{"compound": "bare W(110) vs. a-SiO₂ (4.1 OH/nm²)", "system": "initial uptake of methoxo(methyl)bis(methylcyclopentadienyl)hafnium after the inhibitor butanal (100 Pa; a full layer wherever it stays), precursor at 10 Pa", "method": "transition-state theory on r2SCAN+rVV10 (no better than guessing on published processes)", "remark": "this method missed its lab check on sticking probabilities; first steps on ideal surfaces, not a film's selectivity; one patch of a glass that a learned potential made; the reference surface relaxed to a lower form; the slab has a lower form; this approach missed its lab check on selectivity; uptake on W(110) may be too high", "base-10 logarithm of the uptake rate on W(110) relative to SiO₂ at 150 °C": -20.4, "base-10 logarithm of the uptake rate on W(110) relative to SiO₂ at 250 °C": -17.3, "base-10 logarithm of the uptake rate on W(110) relative to SiO₂ at 350 °C": -14.6}